First-principles data

crystal; case; method; remark; thermochemical threshold energy at 0 K [eV]
gas-phase dissociative electron attachment e⁻ + RuCp(SiH3)(CO)2 → Ru(SiH3)(CO)2 + Cp⁻; -; PBE0-D3(BJ)//ωB97X-D3(BJ); not checked against measurements; 2.81
reaction SiH(OSiH3)(g) + e⁻ → Si(OSiH3)⁺(g) + H(g) + 2e⁻; -; ωB97M-V//ωB97X-D3(BJ); not checked against measurements; 9.24
gas-phase dissociative electron attachment e⁻ + TaMeCl2 → TaCl2 + CH3⁻; -; ωB97M-V//ωB97X-D3(BJ); "not checked against measurements; a ground state's spin is unsure"; 3.06
gas-phase dissociative ionization e⁻ + VO(OiPr) → V(OiPr) + O⁺ + 2 e⁻; -; r2SCAN-D4//ωB97X-D3(BJ); not checked against measurements; 20.15
the gas-phase ion-pair formation e⁻ + GaMe2(AsH3) → GaMe2⁻ + AsH3⁺ + e⁻; -; ωB97M-V//ωB97X-D3(BJ); not checked against measurements; 8.89
the gas-phase dissociative ionization e⁻ + Si(vinyl)4 → Si(vinyl)3 + C2H3⁺ + 2 e⁻; -; PBE0-D3(BJ)//ωB97X-D3(BJ); not checked against measurements; 12.57
NH2⁺ + Ta(NH2)3 + 2e⁻ fragmentation channel of gas-phase Ta(NH2)4 under electron impact; -; r2SCAN-D4//ωB97X-D3(BJ); not checked against measurements; 15.02
gas-phase dissociative electron attachment e⁻ + GeMe3(NEtMe) → GeMe2(NEtMe) + CH3⁻; -; r2SCAN-D4//ωB97X-D3(BJ); not checked against measurements; 3.08
the gas-phase dissociative ionization e⁻ + IrFCl3 → IrCl3⁺ + F + 2 e⁻; -; B2GP-PLYP-D3(BJ)//ωB97X-D3(BJ); "not checked against measurements; a ground state's spin is unsure"; 12.38
gas-phase ion-pair formation e⁻ + TaCl5(NHMe2) → TaCl4(NHMe2)⁺ + Cl⁻ + e⁻; -; PBE0-D3(BJ)//ωB97X-D3(BJ); not checked against measurements; 6.69
dissociative electron ionization of gaseous Sn(allyl) to the allyl cation, a neutral tin atom and 2 electrons; -; B2GP-PLYP-D3(BJ)//ωB97X-D3(BJ); "not checked against measurements; an atom's spin-orbit lowering may be too small"; 10.08
gas-phase dissociative electron attachment e⁻ + tBuSH → tBu⁻ + SH; parent molecule: tert-butanethiol; CCSD(T)//ωB97X-D3(BJ); not checked against measurements; 3.09
NH2⁺ + InH + 2e⁻ fragmentation channel of gas-phase InH(NH2) under electron impact; -; ωB97M-V//ωB97X-D3(BJ); not checked against measurements; 12.76
gas-phase dissociative ionization e⁻ + GaCpMe → GaMe + Cp⁺ + 2 e⁻; -; CCSD(T)//ωB97X-D3(BJ); not checked against measurements; 9.63
gas-phase dissociative electron attachment e⁻ + PhOMe → Ph⁻ + OCH3; parent molecule: anisole; PBE0-D3(BJ)//ωB97X-D3(BJ); not checked against measurements; 3.24
gas-phase dissociative ionization e⁻ + isoprene → CH2CHC(CH2)2⁺ (rearranged) + H + 2 e⁻; parent molecule: 2-methyl-1,3-butadiene; ωB97M-V//ωB97X-D3(BJ); -; 11.63
gas-phase dissociative ionization e⁻ + InMe(SiH3) → InMe⁺ + SiH3 + 2 e⁻; -; B2GP-PLYP-D3(BJ)//ωB97X-D3(BJ); not checked against measurements; 8.38
the gas-phase dissociative ionization e⁻ + Ta(GeH3)Cl4 → Ta(GeH3)Cl3 + Cl⁺ + 2 e⁻; -; ωB97M-V//ωB97X-D3(BJ); not checked against measurements; 16.77
Cl⁺ fragment ion production via e⁻ + CrCl2 → CrCl + Cl⁺ + 2e⁻ in the gas phase; -; B2GP-PLYP-D3(BJ)//ωB97X-D3(BJ); not checked against measurements; 16.64
reaction GeFI(g) + e⁻ → GeF⁺(g) + I(g) + 2e⁻; -; PBE0-D3(BJ)//ωB97X-D3(BJ); not checked against measurements; 10.50
reaction SbO2(OH)(g) + e⁻ → SbO(OH)(g) + O⁻(g); -; B2GP-PLYP-D3(BJ)//ωB97X-D3(BJ); not checked against measurements; 0.79
gas-phase ion-pair formation e⁻ + Sb(vinyl) → Sb⁻ + C2H3⁺ + e⁻; -; r2SCAN-D4//ωB97X-D3(BJ); not checked against measurements; 10.08
Cl⁺ fragment ion production via e⁻ + AgCl(CO) → Ag(CO) + Cl⁺ + 2e⁻ in the gas phase; -; ωB97M-V//ωB97X-D3(BJ); not checked against measurements; 17.26
gas-phase dissociative ionization e⁻ + FeCp(CO)2 → FeCp(CO)⁺ + CO + 2 e⁻; -; B2GP-PLYP-D3(BJ)//ωB97X-D3(BJ); "not checked against measurements; spin-contaminated; a ground state's spin is unsure"; 9.11